ordered PbS0.5Se0.5 (11-20) surface [No. 166], t_film = 6.4 Å | PBEsol | work function: 4.38 eV
WNi (110) surface [No. 123], t_film = 9.3 Å | AM05 | computed band gap: 0.00 eV